| Crystal | Functional | Energy relative to the starting structure [eV] |
|---|---|---|
| Si: the Si(001) surface with 1 Sb, 1 Si and 3 H added, structure 8f0b01 | PBEsol | -1.95 |